{"formula": "gas-phase dissociative ionization e⁻ + Zr(NHMe)4 → Zr(NHMe)3⁺ + NHMe + 2 e⁻", "xc": "B2GP-PLYP-D3(BJ)//ωB97X-D3(BJ)", "remark": "not checked against measurements", "thermodynamic threshold energy at 0 K [eV]": 9.29}
{"formula": "gas-phase dissociative electron attachment e⁻ + Bi(vinyl)3 → Bi(vinyl)2 + C2H3⁻", "xc": "ωB97M-V//ωB97X-D3(BJ)", "remark": "not checked against measurements", "thermodynamic threshold energy at 0 K [eV]": 1.70}
{"formula": "gas-phase dissociative ionization e⁻ + GeCl4(NHMe2) → GeCl4⁺ + HNMe2 + 2 e⁻", "xc": "ωB97M-V//ωB97X-D3(BJ)", "remark": "not checked against measurements", "thermodynamic threshold energy at 0 K [eV]": 11.67}
{"formula": "gas-phase ion-pair process e⁻ + Sc(NH2)3 → Sc(NH2)2⁺ + NH2⁻ + e⁻", "xc": "PBE0-D3(BJ)//ωB97X-D3(BJ)", "remark": "not checked against measurements", "thermodynamic threshold energy at 0 K [eV]": 9.42}